Compound  Space group  System  Theory  Remark  a_iso(¹¹⁹Sn) [MHz]  Anisotropic ¹¹⁹Sn hyperfine coupling constant b (A∥ = a + 2b) [MHz]
rutile SnO2  -  Nb-for-Sn substitution complexed with a Zn-for-Sn substitution, charge +1, spin 1, about C1 symmetry, nucleus: Sn with 6 O at 2.01 to 2.17 Å, 2.17 Å from the atom with the most spin, mean of 2 alike  PBEsol on HSE06 geometries  not a gapped ground state in this method; the isotropic part lacks core polarization  94.8  2.17
diamond cubic Si  Fd-3m  Au on Si's site next to Sn on Si's site, charge +1, spin 1, about C3v symmetry, nucleus: Sn with 3 Si at 2.54 Å and 1 Au at 2.70 Å, part of the defect, 2.7 Å from the atom with the most spin  r2SCAN on HSE06 geometries  the ground state is unsure; rough, as it's sensitive to the k-mesh; the isotropic part lacks core polarization  52.5  3.14
GaAs  -  Sn-for-Ga substitution complexed with H at an interstitial site, charge +1, spin 1/2, about C3v symmetry, nucleus: Sn with 4 As at 2.60 to 2.95 Å, part of the defect and with the most spin  PBEsol on HSE06 geometries  this charge is never the stable one; the isotropic part lacks core polarization  -3319  -214